With DFT-r2SCAN, we obtain for gallium nitride [F-43m] (stretched along [111], otherwise unconstrained) a ρv² of the slowest elastic wave at 12.5% elongation of 45.9 GPa.